According to ωB97X-D3(BJ), gaseous SnH(OMe)3⁺ (doublet, cation of: hydridotrimethoxotin) has a ∠(O–Sn–O)_max of 109 °.

According to RPBE//r2SCAN+rVV10, the reaction InCl3* + PEt3(g) → InCl3(PEt3)* at a top In atom (originally bonded to 5 O) on adsorbate-free In2O3(111) (bixbyite) (A = 1.78 nm² per surface cell) (remark: not checked against measurements; a state may be metastable; the last uptake includes an O atom's return to its site) has a ΔE_uptake of the ligand of -0.88 eV.

At the r2SCAN-D4//ωB97X-D3(BJ) level, gaseous Mo(EtCp)2⁺ (quartet, cation of: bis(ethylcyclopentadienyl)molybdenum) shows a ΔEel(quartet → doublet) of 0.27 eV.

At the PBEsol ΔSCF on r2SCAN+rVV10 geometries level, an N atom (in C4H13N2Si; bonded to 2 C and Si, and to Al of the surface) of reacted SiH(NMe2)3 (split into C4H13N2Si (on Al and N) and C2H6N (on Al)) on bare AlN(10-10) (coverage 1.08 per nm²) (remark: its lab check passed, but had no case like this; other products may be lower) shows a BE(N 1s) relative to E_vac of the surface prior to adsorption (single-line experimental calibration) of 404.45 eV and a N 1s core-level shift with respect to the substrate line of 3.10 eV.

At the r2SCAN+rVV10//rev-vdW-DF2 level, the surface reaction Ti(N(CH3)2)2Cl2(ads) + Al(C2H5)2(ads) → Ti(N(CH3)2)2Cl(ads) + Al(C2H5)2Cl(ads) on aluminum-terminated Al3Ti(110) (remark: the same calculation in rev-vdW-DF2 missed its lab check; may include the slab's own magnetism) shows an ETS − EIS, with the reactants adsorbed separately as the initial state of 0.60 eV.

According to transition-state theory on optB88-vdW//r2SCAN+rVV10, MoOCl4 adsorbed on a full inhibitor layer of acetylacetone (enol) (bound by Hacac → C5H7O2* + ½ H2; 2.7 per nm²) on bare W(110) (1.48 nm² cell) (remark: not checked against measurements; each molecule is taken to wait as the bound ion; the adsorbed precursor is ionized, so this holds only at about one per cell; with estimated vibrations) has an Arrhenius Ea for molecular desorption at 400 °C of 1.54 eV, a log10 of the rate constant for non-dissociative desorption in s⁻¹ at 250 °C of 1.7, a log10 of the rate constant for non-dissociative desorption in s⁻¹ at 400 °C of 5.0 and a log10 of the rate constant for non-dissociative desorption in s⁻¹ at 550 °C of 7.1.

At the HISS level, N_O in amorphous In-Ga-Zn-O (In:Ga:Zn = 1:1:4) (O site originally coordinated by Ga (1.82 Å) and two Zn (1.89, 1.92 Å), EF at the CBM, referenced to ½N2 and ½O2) (remark: a learned potential made the glass; not checked against measurements, and a related check on crystals missed; one site in one model) shows an E_f (q = +1) of 6.96 eV and an E_f (q = -1) of 4.44 eV.

According to transition-state theory on r2SCAN+rVV10, the reaction O-H* + SiMe2(C2H4CF3)(NMe2) → O-SiMe2(C2H4CF3)* + HNMe2 (SiMe2(C2H4CF3)(NMe2) = (dimethylamino)dimethyl(3,3,3-trifluoropropyl)silane) on model SiOCH: methylated a-SiO2, 2.8 Si-CH3 nm⁻², 1.4 OH nm⁻² (supercell area 1.45 nm², p_gas = 10 Pa) (remark: this method missed its lab check on sticking probabilities; one patch of a glass that a learned potential made; the slab may have a lower form) has a log10 of the net rate per site in s⁻¹ at 150 °C, ignoring competing reactions of 0.1, a log10 of the net rate per site in s⁻¹ at 250 °C, ignoring competing reactions of -0.6, a log10 of the net rate per site in s⁻¹ at 350 °C, ignoring competing reactions of -1.1 and a log10 of the net rate per site in s⁻¹ at 450 °C, ignoring competing reactions of -1.4.

At the HSE06-D3(BJ) on r2SCAN+rVV10 geometries level, a parallel bilayer of WS2 midway between AbA BcB and AbA CaC stacking (at -1% biaxial strain, sites lettered from the bottom, anions in capitals) (remark: not checked against measurements; sensitive to the layer spacing, which this method didn't relax) shows an energy difference ΔE with respect to the AbA BcB stacking order of 24.63 meV per unit cell.

At the harmonic transition-state theory on r2SCAN+rVV10//rev-vdW-DF2 level, Ta(CH2)(CH3)2Cl2(ads) → Ta(CH3)2Cl2(ads) + CH2(ads) on ε-TaN(10-11) (N termination) (remark: the same calculation in rev-vdW-DF2 missed its lab check on barriers) shows a base-10 logarithm of the forward reaction rate constant in s⁻¹ at 200 °C of 6.5, a base-10 logarithm of the forward reaction rate constant in s⁻¹ at 300 °C of 7.6, a base-10 logarithm of the forward reaction rate constant in s⁻¹ at 400 °C of 8.5 and a log10 of the reverse rate constant in s⁻¹ at 300 °C, per site at unit coverages of 4.3.

At the scalar-relativistic CCSD(T) level, a free pair of neutral rhodium and thallium atoms (different orbitals for different spins, lowest state found) (remark: unlike r2SCAN's) shows a 2M_S at R = 1 Å of 0.00 and a 2M_S at R = 1.2 Å of 0.00.

At the r2SCAN+rVV10 level, the reaction Ga-O + H2 → Ga-H + H-O of one molecule with one Ga-O bond in InGaZnO4 with an amorphous structure (one reaction site chosen for a low transition state: 1.89 Å bond, attacked Ga 5-fold coordinated by O, leaving O linked to 2 Ga and 1 Zn, making angles of 96° and 149° with the bond) (remark: barely checked against measurements; a learned potential made the glass; other bonds change too; probably about 0.2 eV too low, to judge by coupled cluster on molecules; the search is unsure in glasses with a metal; reducing the cations instead may be far more favourable; includes the molecule's move from another atom, where it may react more easily; the attacked bond doesn't fully break) shows an activation energy Ea from the lowest-energy pre-reaction state at the bond of 0.11 eV.

At the GGA-PBEsol level, Ti2InC (#194) (remark: not checked against measurements) shows an areal ballistic conductance for transport normal to the (0001) plane of 0.155 ×10¹⁵ S/m², an areal ballistic conductance for transport normal to the (10-10) plane of 0.469 ×10¹⁵ S/m², an areal ballistic conductance for transport normal to the (11-20) plane of 0.441 ×10¹⁵ S/m², an areal ballistic conductance for transport normal to the (10-11) plane of 0.463 ×10¹⁵ S/m² and a ballistic conductance per area, mean over all planes of 0.381 ×10¹⁵ S/m².

At the scalar-relativistic r2SCAN level, an isolated pair of neutral Mg and Zn atoms (lowest electronic state found) shows an E_HOMO at R = 0.5 Å of -4.63 eV, an E_HOMO at R = 0.6 Å of -5.19 eV, an E_HOMO at R = 0.7 Å of -5.30 eV, an E_HOMO at R = 0.8 Å of -5.39 eV, an E_HOMO at R = 0.9 Å of -4.83 eV and an E_HOMO at R = 1 Å of -4.50 eV.

At the r2SCAN+rVV10 with HSE06 band edges level, interstitial B in 3R-MoS2 (R3m) (remark: a lower state may be missing) shows a lowest stable net charge of -1 e.

According to r2SCAN+rVV10, one Sr atom on free-standing pristine monolayer InSe (where it lands, in a periodic sheet of 64 atoms) (remark: the spin state depends on the k-mesh) has an ε_HOMO relative to E_vac on the atom's side of -3.33 eV and a lowest unoccupied eigenvalue aligned to the electrostatic vacuum potential on the atom's side of -2.81 eV.